{"formula": "the W vacancy on Si-terminated C11b WSi2(101)", "case": "ideal cut, lowest-energy termination", "xc": "RPBE", "remark": "not checked against measurements; a lower form of the defect may exist; may depend on the cell's size; may not be converged with the cell's size; uses lower magnetic states in which it wasn't relaxed; this ideal face wouldn't be stable in equilibrium", "effective formation energy with chemical potentials set by the stoichiometric bulk crystal at 300 °C [eV]": 1.07}
{"formula": "surface Al vacancy on Al/Ru-terminated Ru2Al3(110) (Os2Al3 structure)", "case": "ideal cut", "xc": "PBEsol", "remark": "not checked against measurements; its lowest form is Ru vacancy plus Ru on Al's site; this ideal face wouldn't be stable in equilibrium; uses lower magnetic states in which it wasn't relaxed", "effective formation energy with chemical potentials set by the stoichiometric bulk crystal at 300 °C [eV]": 1.60}